First-principles data

Within r2SCAN, H_{i}–Be_{Al} in zinc blende aluminum arsenide (#216) (charge 0, C3v symmetry, atom: the defect's H, with 1 As and 1 Be as neighbours) is found to have an on-site force constant along the stiffest axis (all other atoms fixed) of 16.4 eV/Å², a middle eigenvalue of the on-site force-constant matrix with all other atoms held fixed of 0.54 eV/Å², an on-site IFC (softest axis, other atoms fixed) of 0.53 eV/Å² and a harmonic ZPE(H) − ZPE(D) of 51 meV.